DFT results

[r²SCAN, from the Fermi surface] CaCu2Si2 (space group I4/mmm): average Drude plasma frequency = 5.96 eV
[r2SCAN] cubic Zr3Cu3Sb4 (space group I-43d) (remark: the magnetic order is undecided): maximum local magnetic moment = 0.05 μ_B, saturation magnetic polarisation Js = 0.02 T, modulus of the electron spin polarization P(EF) = 1 %, energetic preference for ferromagnetism over the lowest-lying alternative ordering = 0.0 meV per magnetic atom
[r2SCAN] Na2SrSnS4 (space group I-42m): electronic contribution to the dielectric constant = 4.21, min ω_opt(Γ) = 47 1/cm, maximum zone-center phonon frequency with LO-TO splitting = 375 1/cm
[HSE06] calcite (CaCO3): calculated band gap Eg = 7.13 eV